Computed values

CH3CH2CH2CH3* on Al/Ru-terminated RuAl(110) was studied in detailed balance with unit sticking on optB88-vdW//rev-vdW-DF2 (remark: the same calculation in rev-vdW-DF2 missed its lab check on binding energies), where its log10 of the rate constant for desorption in s⁻¹ at 200 °C equals 8.4, its log10 of the rate constant for desorption in s⁻¹ at 300 °C equals 9.6 and its log10 of the rate constant for desorption in s⁻¹ at 400 °C equals 10.5.
Within detailed balance with unit sticking on optB88-vdW//rev-vdW-DF2, HfF4* on Hf/N-terminated HfN(100) (remark: the same calculation in rev-vdW-DF2 missed its lab check on binding energies) is found to have a log10 of the rate constant for desorption in s⁻¹ at 200 °C of -19.0, a log10 of the rate constant for desorption in s⁻¹ at 300 °C of -12.7 and a log10 of the rate constant for desorption in s⁻¹ at 400 °C of -8.4.
Within detailed balance with unit sticking on r²SCAN+rVV10//rev-vdW-DF2, Ir(100) with adsorbed CHCOH (remark: the same calculation in rev-vdW-DF2 missed its lab check on binding energies) is found to have a log10 of the rate constant for desorption in s⁻¹ at 200 °C of -31.7, a log10 of the rate constant for desorption in s⁻¹ at 300 °C of -23.0 and a log10 of the rate constant for desorption in s⁻¹ at 400 °C of -16.9.
Within detailed balance with unit sticking on rev-vdW-DF2, TiCpCl3 adsorbed on Si/Ti-terminated C54-TiSi2(131) (axes a < b < c) (remark: this method missed its lab check on binding energies; some starts fell apart, so it may be short-lived) is found to have a log10 of the rate constant for desorption in s⁻¹ at 200 °C of -11.2, a log10 of the rate constant for desorption in s⁻¹ at 300 °C of -6.2 and a log10 of the rate constant for desorption in s⁻¹ at 400 °C of -2.6.